First-principles data

With HSE06, we obtain for the (010) face of CaPtAl (Pbcm) (3.8 Å thin film) a theoretical E<sub>g</sub> of 0.00 eV.

Calculations on a neutral Ga vacancy in Na2Ga2GeS6 (Fdd2) (44-atom cell) with LDA yield a net magnetic moment of the simulation cell (spin only) of 1 Bohr magnetons and a largest atomic spin magnetic moment of 0.514 Bohr magnetons.

With r2SCAN+rVV10, we obtain for the point defect F<sub>O</sub> (2-fold site) in CaGa<sub>2</sub>As<sub>2</sub>O<sub>7</sub> (R32) (1 of 21 replaced) a substitution energy of 1.38 eV.

Calculations on Ba<sub>8</sub>SbAs<sub>3</sub>H<sub>4</sub> (I4mm) with PET-MAD-S 1.6 (machine-learned potential) yield a K<sub>0</sub> of 34 GPa.

Calculations on PtCo<sub>2</sub>Ir<sub>2</sub>Al<sub>5</sub> (Cm) with r2SCAN yield a mean atomic volume of 12.9 Å³/atom.

With r2SCAN+D3(BJ)+SOC, we obtain for the (001) face of La<sub>5</sub>YIn<sub>6</sub> (Immm) (8.2 Å thin film) (remark: doubtful: it includes the strain energy of another functional's geometry) a surface energy γ of 1.01 J/m2.

Calculations on MgLaY (I4mm) with PET-MAD-S 1.6 (machine-learned potential) yield a K<sub>0</sub> of 34 GPa.

With r2SCAN, we obtain for the (001) face of Gd<sub>2</sub>SCl<sub>4</sub> (C2/c) (10.3 Å thin film) a total magnetic moment per atom of 2.00 μB per atom.

With PBEsol, we obtain for CrFe<sub>4</sub>Ir (F-43m) (remark: doubtful) a density of electronic states g(E) within roughly 0.4 eV on either side of the Fermi level of 0.918 states/eV per atom, a spin polarization near E<sub>F</sub> of 7.78 % and a largest atomic spin magnetic moment of 1.997 Bohr magnetons.

With PBEsol, we obtain for a neutral Ti-on-Zn antisite (next to 1 Ti, 6 Zn and 7 Zr) in Zr5TiZn6 (Cmmm) (36-atom cell) a density of electronic states g(E) within roughly 0.4 eV on either side of the Fermi level of 0.762 states/eV per atom.

With PBEsol, we obtain for Hf<sub>2</sub>ZrCo<sub>3</sub> (P4/mmm) (remark: doubtful) a total magnetic moment per atom of 0.24 μB per atom.

With PET-OMat-S (machine-learned potential), we obtain for Fe4CoPdNi2 (I4mm) a mean atomic volume of 11.9 Å³/atom.

Calculations on the (11-20) face of Mg<sub>7</sub>Pd<sub>2</sub>Ag (P3m1) (6.9 Å thin film) with PBEsol (remark: doubtful: the cell's symmetry or starting geometry may have kept it from a lower structure) yield a surface energy γ of 0.87 J/m2.

With HSE06, we obtain for the point defect V<sub>Zr</sub>[0] (site 1 of 3) in Hf<sub>2</sub>Zr<sub>4</sub>CN<sub>5</sub> (Pmmm) (48 atoms per supercell) a density of electronic states g(E) within roughly 0.4 eV on either side of the Fermi level of 0.235 states/eV per atom.

With HSE06, we obtain for the point defect V<sub>Zn</sub>[0] (site 2 of 4) in Mg<sub>3</sub>AgZn<sub>8</sub> (P3m1) (36-atom simulation cell, with respect to the elemental phases) (remark: doubtful: it includes the strain energy of another functional's geometry) an E<sub>f</sub> of 0.37 eV.

Calculations on MgBeSnPbP<sub>4</sub> (I-4) with mBEEF yield an electron band mass of 0.37 m0.

With r2SCAN+D3(BJ), we obtain for Zr<sub>2</sub>SnPtSe<sub>8</sub> (P3m1) an a of 3.773 Å and a unit-cell edge length c of 23.97 Å.

Calculations on the (010) face of La<sub>8</sub>AgCu<sub>2</sub> (C2/m) (7.7 Å thin film) with r2SCAN yield a surface energy γ of 0.82 J/m2.

With PBEsol, we obtain for RhPd<sub>3</sub> (I4/mmm) a ⟨v<sub>F</sub>⟩ of 2.682 10⁵ m/s, a spin polarization near E<sub>F</sub> of 3.11 % and a largest atomic spin magnetic moment of 0.541 Bohr magnetons.

Calculations on the (11-20) face of PtPdAgB (R3m) (7.7 Å thin film) with BLYP (remark: doubtful: it includes the strain energy of another functional's geometry) yield a surface energy γ of 0.92 J/m2.

Calculations on the point defect Au<sub>Fe</sub> in Fe<sub>2</sub>Al<sub>3</sub>Si (Fd-3m) (1 of 8 replaced) with r2SCAN (remark: doubtful: the cells may be in different spin or electronic states, so their differences needn't come from the stated change) yield a substitution energy of 0.60 eV.

Calculations on the (100) face of LuPb<sub>2</sub> (I4/mmm) (5.8 Å thin film) with HSE06 yield an E<sub>vac</sub> − E<sub>F</sub> of 3.14 eV.

With PBEsol, we obtain for the (100) face of Ag<sub>7</sub>Al<sub>3</sub> (P-1) (7.8 Å thin film) an E<sub>vac</sub> − E<sub>F</sub> of 4.40 eV.

Calculations on the (110) face of CuInSn<sub>2</sub> (P4/mmm) (4.5 Å thin film) with HSEsol (remark: doubtful) yield a density of electronic states g(E) within roughly 0.2 eV on either side of the Fermi level of 0.479 states/eV per atom.

With r2SCAN+SOC, we obtain for the (10-10) face of Ba<sub>5</sub>Ca (P-62m) (19.1 Å thin film) (remark: doubtful: the cells may differ in a second way, such as a distortion that only some of them made, so their differences needn't come from the stated change) an E<sub>vac</sub> − E<sub>F</sub> of 2.29 eV.

With HSE06, we obtain for the point defect B<sub>C</sub> (site 2 of 8) in MoSi<sub>7</sub>C<sub>8</sub> (P3m1) (4.17% B substitution) a density of electronic states g(E) within roughly 0.4 eV on either side of the Fermi level of 0.107 states/eV per atom.

Calculations on the (001) face of CoGa<sub>2</sub>Al<sub>6</sub> (Immm) (18.7 Å thin film) with HSE06 yield an E<sub>vac</sub> − E<sub>F</sub> of 4.48 eV.

Calculations on the point defect Ti<sub>i</sub>[0] in Zr<sub>2</sub>TiGeO<sub>8</sub> (C222) (48-atom simulation cell, with respect to the elemental phases) with MACE-MPA-0 (machine-learned potential) yield an E<sub>f</sub> of -1.24 eV.

Calculations on Na<sub>5</sub>AgAs<sub>2</sub>S<sub>8</sub> (Pm) with r2SCAN (remark: doubtful) yield an electron band mass of 0.46 m0.

With r2SCAN+D3(BJ)-ATM+SOC, we obtain for HfPd<sub>5</sub>In<sub>4</sub> (P4/mmm) a density of electronic states g(E) within roughly 0.2 eV on either side of the Fermi level of 0.332 states/eV per atom.

Calculations on the point defect Si<sub>Al</sub> in SrGa<sub>3</sub>Al<sub>4</sub> (P4/mmm) (1 of 16 replaced) with WC (remark: doubtful: it includes the strain energy of another functional's geometry) yield a substitution energy of 0.48 eV.

With r2SCAN, we obtain for the (11-20) face of Ba<sub>2</sub>SrCa (R3m) (4.2 Å thin film) (remark: doubtful: the cells may differ in a second way, such as a distortion that only some of them made, so their differences needn't come from the stated change) a surface energy γ of 0.39 J/m2.